Computed values

With r²SCAN, we obtain for Be3NiRh3 (space group No. 148) an atomic volume of 10.6 Å³ per atom.
With r²SCAN+U, we obtain for F3HMgMn (space group No. 9) an atomic volume of 11.4 Å³ per atom.
With r²SCANh, we obtain for CsRu2Se3 (space group No. 63) a theoretical minimum direct band gap of 1.07 eV and a crystal density of 5.67 g/cm³.
Calculations on ordered Zr0.5Ti0.5S2 (space group No. 10) with a calculation of effective masses (r²SCAN on HSE06+D3's structure, without spin-orbit coupling) yield a m*e along the lightest axis of 0.45 m0, a maximum directional electron effective mass of 1.88 m0, a DOS effective mass of electrons mde of 0.78 m0, an energy of the next band above the CBM at the same k-point, relative to the CBM of 0.20 eV, a minimum interband spacing to the next-higher band over near-edge electron states of 0.16 eV and an energy separation between the CBM and the opposite-spin conduction band edge of 0.00 eV.
Calculations on Ar2F6InLu (space group No. 225) with HSE yield a theoretical minimum direct band gap of 7.77 eV.
With r²SCAN, we obtain for AlCrZr (space group No. 63) an atomic volume of 17.5 Å³ per atom.
With r²SCAN+U+rVV10 fit to orders, Monte Carlo, we obtain for FO5V3 (space group No. 6) a Curie temperature from energy mapping of 178 K.
Calculations on CeEuPt2 (space group No. 225) with GGA-PBE yield a largest atom-resolved magnetic moment of 6.66 μB, a spontaneous magnetization of 0.98 T, an absolute spin polarisation at the Fermi level of 78 % and a lowest energy among non-FM spin configurations, referenced to FM of 1 meV per magnetic atom.
With GGA-PBE, we obtain for chromium arsenide (space group No. 62) a crystal density of 6.80 g/cm³, an E_compound − E_competing phases of -28 meV atom⁻¹, an E_coh of 3.75 eV/atom and a N(EF) of 0.42 per eV per atom. When it is measured, the density is 6.81 g/cm³ (B31 (MnP type)).
Calculations on V3Ni5Be8 (space group I4/mmm) with r²SCAN+rVV10 yield a crystal density of 5.69 g/cm³ and an E_coh of 4.68 eV/atom.
With spin-polarised G0W0@HSE06, we obtain for CrO4Sn (space group No. 12) an energy of the lowest unoccupied d state relative to the CBM (G0W0 on HSE06) of 0.00 eV.
Calculations on OsSiTi (space group No. 189) with r²SCAN yield a shear modulus μ of 112 GPa and a Young's modulus E of 291 GPa.